Computed values

| crystal | case | method | remark | result |
|---|---|---|---|---|
| coordination of the C2H2N3⁻ anion to [Au(H2O)2]⁺ in water to yield neutral [Au(C2H3N3)(OH)] and release one H2O | ligand, in any protonation state: 1,2,4-triazole | r2SCAN-D4/SMD//B3LYP-D4 with no outer waters | the same calculation in ωB97M-V/SMD missed its lab check; the method's mean absolute error on like measurements is 8.8 log units | log10 of the binding constant at 25 °C 23.9 |
| displacement of 3 H2O from aqueous [Zn(C2O4)(H2O)4] by C2O4²⁻ to form [Zn(C2O4)2(H2O)]²⁻ | ligand, in any protonation state: oxalate | LC-ωPBE-D3(BJ)/SMD//B3LYP-D4 with no outer waters | the same calculation in ωB97M-V/SMD missed its lab check; the method's mean absolute error on like measurements is 8.8 log units | log10 of the binding constant at 25 °C 13.1 |
| the aqueous equilibrium [In(C6H4O2)(H2O)4]⁺ + C6H4O2²⁻ ⇌ [In(C6H4O2)2(H2O)2]⁻ + 2 H2O | ligand, in any protonation state: catecholate | LC-ωPBE-D3(BJ)/SMD//B3LYP-D4 with no outer waters | the same calculation in ωB97M-V/SMD missed its lab check; the method's mean absolute error on like measurements is 8.8 log units | log10 of the binding constant at 25 °C 30.7 |
| the aqueous equilibrium [In(H2O)6]³⁺ + C3H5NO2S²⁻ ⇌ [In(C3H5NO2S)(H2O)4]⁺ + 2 H2O | ligand, in any protonation state: L-cysteinate | ωB97M-V/SMD//B3LYP-D4 with 12 explicit outer waters plus a DLPNO-CCSD(T) correction found without them | the same calculation in ωB97M-V/SMD missed its lab check; the method's mean absolute error on like measurements is 2.3 log units | log10 of the binding constant at 25 °C 20.6 |
| [AlF2(H2O)4]⁺ + F⁻ ⇌ [AlF3(H2O)3] + H2O in water | - | PBE0-D3(BJ)/SMD//B3LYP-D4 with 12 explicit outer waters | the same calculation in ωB97M-V/SMD missed its lab check; the method's mean absolute error on like measurements is 2.2 log units | log10 of the binding constant at 25 °C 3.9 |
| the aqueous equilibrium [Ag(H2O)5]⁺ + C2O4²⁻ ⇌ [Ag(C2O4)(H2O)2]⁻ + 3 H2O | ligand, in any protonation state: oxalate | ωB97M-V/SMD//B3LYP-D4 with no outer waters | this method missed its lab check; the method's mean absolute error on like measurements is 8.1 log units; a structure keeps a stray imaginary mode | log10 of the binding constant at 25 °C 7.5; standard Gibbs energy of reaction at 25 °C -42.8 kJ/mol |
| complexation reaction [Ag(H2O)4]⁺ + S2O3²⁻ → [Ag(S2O3)(H2O)]⁻ + 3 H2O in water | ligand, in any protonation state: thiosulfate | r2SCAN-D4/SMD//B3LYP-D4 with 12 explicit outer waters | the same calculation in ωB97M-V/SMD missed its lab check; the method's mean absolute error on like measurements is 1.9 log units | log10 of the binding constant at 25 °C 7.6 |
| [In(H2O)6]³⁺(aq) + CH4N2O(aq) ⇌ [In(CH4N2O)(H2O)5]³⁺(aq) + H2O | ligand, in any protonation state: urea | ωB97M-V/SMD//B3LYP-D4 with 12 explicit outer waters plus a DLPNO-CCSD(T) correction found without them | the same calculation in ωB97M-V/SMD missed its lab check; the method's mean absolute error on like measurements is 2.3 log units | log10 of the binding constant at 25 °C 0.6 |